Task: estimate the PBEsol result for cobalt (P6_3/mmc, hexagonal) (shear plane (11-22), shear direction [-1-123], remaining stresses zero).
Answer: volume change (at 14.9% shear strain) 1.3 %, volume change (at 15.8% shear strain) 1.4 % and volume change (at 17.5% shear strain) 1.6 %

Q: What does r2SCAN give for beryllium (P6_3/mmc, hexagonal) (shear plane (10-10), shear direction [-12-10], remaining stresses zero)?
A: The volume change (at 1.4% shear strain) is 0.0 %, the volume change (at 3.5% shear strain) is 0.1 %, the volume change (at 7% shear strain) is 0.2 %, the volume change (at 10.5% shear strain) is 0.4 %, the volume change (at 12.2% shear strain) is 0.4 % and the volume change (at 14% shear strain) is 0.5 %.

Task: estimate the r2SCAN+rVV10 result for tin disulfide (P-3m1, trigonal) (1T, (0001)[2-1-10] shear deformation, relaxed-stress conditions for all other components) (remark: the indices depend on the axes' setting, which may be turned 180° about c from the usual one).
Answer: volume change (at 1.4% shear strain) 0.0 %, volume change (at 3.5% shear strain) 0.2 %, volume change (at 5.2% shear strain) 0.5 %, volume change (at 6.1% shear strain) 0.7 %, volume change (at 7% shear strain) 0.9 % and volume change (at 7.8% shear strain) 1.1 %

Task: estimate the r2SCAN result for an ordered alloy formed by replacing 1 out of every 16 W atoms with Sn in tungsten (Im-3m, cubic) (neutral W15Sn supercell, space group Pm-3m, uniaxial tension along [100], transverse stresses relaxed).
Answer: volume change (at 15% tensile strain) 4.3 %, volume change (at 17.5% tensile strain) 4.5 % and volume change (at 20% tensile strain) 4.2 %

Q: What does r2SCAN give for niobium trialuminide (I4/mmm, tetragonal) (D0₂₂-type, [110] shear on (001), only the resolved shear stress nonzero)?
A: The volume change (at 1.4% shear strain) is 0.0 %, the volume change (at 3.5% shear strain) is 0.1 %, the volume change (at 7% shear strain) is 0.4 %, the volume change (at 10.5% shear strain) is 1.0 %, the volume change (at 14% shear strain) is 1.7 % and the volume change (at 17.5% shear strain) is 2.5 %.

Q: What does r2SCAN give for niobium nitride (Fm-3m, cubic) (shear plane (001), shear direction [100], remaining stresses zero) (remark: in r2SCAN the structure is unstable, or nearly so, even before it's strained)?
A: The volume change (at 1.4% shear strain) is 0.0 %, the volume change (at 3.5% shear strain) is 0.0 %, the volume change (at 7% shear strain) is 0.0 %, the volume change (at 8.8% shear strain) is 0.0 %, the volume change (at 10.5% shear strain) is 0.0 % and the volume change (at 11% shear strain) is 0.0 %.

Q: What does r2SCAN give for scandium trialuminide (Pm-3m, cubic) (L1₂ structure, superimposed hydrostatic pressure of 4 GPa, [100] tension, other stresses relaxed, stress and strain relative to the pressurized cell) (remark: past the first instability in r2SCAN)?
A: The volume change (at 30% tensile strain) is 20.4 %, the volume change (at 32.5% tensile strain) is 22.0 % and the volume change (at 35% tensile strain) is 23.5 %.

Task: estimate the r2SCAN result for CuZn (Pm-3m, cubic) ([111] tensile deformation with full transverse and shear relaxation) (remark: past the first instability in r2SCAN).
Answer: volume change (at 20% tensile strain) 10.1 %

Task: estimate the r2SCAN result for rhenium (P6_3/mmc, hexagonal) (shear plane (0001), shear direction [1-100], remaining stresses zero) (remark: in r2SCAN the structure is unstable, or nearly so, even before it's strained).
Answer: volume change (at 8.4% shear strain) 0.5 %, volume change (at 8.8% shear strain) 0.6 %, volume change (at 9.2% shear strain) 0.6 %, volume change (at 9.6% shear strain) 0.7 % and volume change (at 10.5% shear strain) 0.8 %

Q: What does r2SCAN give for titanium aluminide (P4/mmm, tetragonal) (L1₀, under negative hydrostatic pressure) (remark: run without spin, though a magnetic state lies lower at the highest stress)?
A: The volume change (at 0.8% mean linear strain) is 2.4 %, the volume change (at 2% mean linear strain) is 6.1 %, the volume change (at 4% mean linear strain) is 12.5 %, the volume change (at 6% mean linear strain) is 19.1 %, the volume change (at 8% mean linear strain) is 26.0 % and the volume change (at 10% mean linear strain) is 33.1 %.

Q: What does r2SCAN give for boron arsenide (F-43m, cubic) ([210] tensile deformation with full transverse and shear relaxation)?
A: The volume change (at 15% tensile strain) is 11.1 %, the volume change (at 17.5% tensile strain) is 12.8 %, the volume change (at 20% tensile strain) is 14.3 %, the volume change (at 22.5% tensile strain) is 15.8 %, the volume change (at 25% tensile strain) is 17.1 % and the volume change (at 27.5% tensile strain) is 17.9 %.

Task: estimate the r2SCAN result for CuBe (Pm-3m, cubic) (shear plane (110), shear direction [1-11], remaining stresses zero).
Answer: volume change (at 17.5% shear strain) 0.9 % and volume change (at 19.2% shear strain) 1.0 %